Calculated properties

According to B3LYP-D4/C-PCM, the aqueous cleavage of the Si-Ge bond of SiH2(OH)-GeH3 (a cluster model of SiGe) by OH⁻ (3 further explicit waters, etchant at 1 mol/L, associative path) (remark: this method missed its lab check; ωB97M-V's barriers for Ge and SiGe are far above those from measured etch rates) has a Gibbs energy rise at 25 °C (between the two points that set ωB97M-V's barrier) of 68.6 kJ/mol. According to B3LYP-D4/C-PCM, aqueous-phase rupture of the Si–Ge linkage in SiH₂(GeH₃)-GeH₃, a cluster mimicking SiGe, by HF₂⁻ in the presence of NH₄⁺ (3 additional explicit water molecules, 1 M preassociated etchant, associative pathway) (remark: this method missed its lab check; rough, as its top isn't a saddle; ωB97M-V's barriers for Ge and SiGe are far above those from measured etch rates) has a Gibbs energy rise at 25 °C (between the two points that set ωB97M-V's barrier) of 103.5 kJ/mol. At the B3LYP-D4/C-PCM level, the Si–N scission reaction between F⁻ and a water-solvated silicon nitride cluster (Si(NH₂)(OH)₂-NH₂) (3 extra explicit H2O, [etchant] = 1 M, associative pathway) (remark: this method missed its lab check; ωB97M-V's Si-N barriers are far below those from measured etch rates) shows a Gibbs energy rise at 25 °C (between the two points that set ωB97M-V's barrier) of 63.5 kJ/mol. According to B3LYP-D4/C-PCM, Ge–H bond cleavage in the germanium cluster model GeH(GeH₃)₂-H by NH₂O⁻ in aqueous solution (direct reaction in 1 M etchant without forming an adduct, 3 extra explicit solvent waters) (remark: this method missed its lab check; ωB97M-V's barriers for Ge and SiGe are far above those from measured etch rates) has a Gibbs energy rise at 25 °C (between the two points that set ωB97M-V's barrier) of 131.6 kJ/mol. According to B3LYP-D4/C-PCM, the aqueous oxidation of the Si-Si bond of SiH-Si across the dimer of a nine-atom cage cut from Si(100) and capped with H (a cluster model of silicon) by H2O2 (3 further explicit waters, etchant at 1 mol/L, multistep oxidation) (remark: this method missed its lab check) has a Gibbs energy rise at 25 °C (between the two points that set ωB97M-V's barrier) of 125.5 kJ/mol. At the B3LYP-D4/C-PCM level, the splitting by H₃PO₄, with water as the solvent, of the Si–O bond in the SiH(SiH₃)₂-OH cluster used to model silicon (direct reaction in 1 M etchant without forming an adduct, 3 extra explicit solvent waters) (remark: this method missed its lab check) shows a Gibbs energy rise at 25 °C (between the two points that set ωB97M-V's barrier) of 61.6 kJ/mol. At the B3LYP-D4/C-PCM level, the aqueous cleavage of the Si-O bond of C8H24O4Si4 (SMILES C[Si]1(C)O[Si](C)(C)O[Si:1](C)(C)[O:2][Si](C)(C)O1, between its mapped atoms) by acid hydrolysis with H3O⁺ (3 further explicit waters, etchant at 1 mol/L, associative path) (remark: this method missed its lab check; probably too high, as the hydronium must stay beside the bond) shows a Gibbs energy rise at 25 °C (between the two points that set ωB97M-V's barrier) of 105.4 kJ/mol. At the B3LYP-D4/C-PCM level, the splitting of the Si–Cl bond in SiH(SiH₃)₂–Cl (a cluster mimicking Si after halogen-based etching) on reaction with HF under aqueous conditions (3 extra explicit H2O, [etchant] = 1 M, associative pathway) (remark: this method missed its lab check) shows a Gibbs energy rise at 25 °C (between the two points that set ωB97M-V's barrier) of 40.5 kJ/mol. According to B3LYP-D4/C-PCM, neutral aqueous hydrolysis of Sc(OH)F(H₂O)–OSc(OH)₂(H₂O) (a cluster mimicking Sc₂O₃) at the Sc–O bond (hydrolyzed in pure water, 3 more waters included explicitly) (remark: this method missed its lab check; the metal has fewer neighbors than in many solids, so may react far more easily than its film; the metal may hold too few waters; ωB97M-V's barriers on metals are below measured ones; forms with a further bridge, which can be much lower, were left out) has a Gibbs energy rise at 25 °C (between the two points that set ωB97M-V's barrier) of 39.9 kJ/mol. According to B3LYP-D4/C-PCM, the combined attack of HF and H₃O⁺ on a B(OH)₂-OB(OH)₂ cluster representing B₂O₃ with B–O bond rupture in aqueous medium (3 additional explicit water molecules, 1 M preassociated etchant, associative pathway) (remark: this method missed its lab check) has a Gibbs energy rise at 25 °C (between the two points that set ωB97M-V's barrier) of 50.1 kJ/mol. According to B3LYP-D4/C-PCM, the aqueous cleavage of the Ga-O bond of Ga(OH)2(H2O)-OIn(OH)2(H2O) (a cluster model of an oxide of In, Ga, Zn or Sn, such as IGZO or ITO) by HF with H3O⁺ (3 further explicit waters, etchant at 1 mol/L, its parts already together, a path on which the metal first binds the new group) (remark: this method missed its lab check; the metal has fewer neighbors than in many solids, so may react far more easily than its film; the metal may hold too few waters; ωB97M-V's barriers on metals are below measured ones; forms with a further bridge, which can be much lower, were left out) has a Gibbs energy rise at 25 °C (between the two points that set ωB97M-V's barrier) of 51.3 kJ/mol. According to B3LYP-D4/C-PCM, aqueous-phase scission by H₃PO₄ of the In–N linkage in the [In(OH)₃–NH₂]⁻ cluster representing InN in basic solution (3 additional explicit waters, etchant concentration 1 mol/L, via initial coordination of the entering group to the metal) (remark: this method missed its lab check; the metal has fewer neighbors than in many solids, so may react far more easily than its film; the metal may hold too few waters; ωB97M-V's barriers on metals are below measured ones) has a Gibbs energy rise at 25 °C (between the two points that set ωB97M-V's barrier) of 53.0 kJ/mol.